Simulation summary

Within r²SCAN ΔSCF on r²SCAN+rVV10 geometries, a surface Ru atom (bonded to 9 Ru, and to N and Ta of the adsorbate; 0.2 Å above the adsorbate-free surface's top heavy atom; one of 3 alike) beside the adsorbed product of the step Ta(NMe2)5 → Ta(NMe2)4* + NMe2* on pristine Ru(0001) (adsorbed at an areal density of 0.99/nm²) (remark: its lab check passed, but had no case like this; the product may have lower forms) is found to have a Ru 3d5/2 core-level binding energy relative to EF (calibrated against one experimental peak) of 279.82 eV, a Ru 3d5/2 binding energy shift relative to the substrate peak of -0.17 eV, an initial-state component of the Ru 3d5/2 binding energy shift with respect to the substrate line of -0.20 eV and a Ru 3d5/2 core-level shift from the substrate line (final-state part only) of 0.03 eV.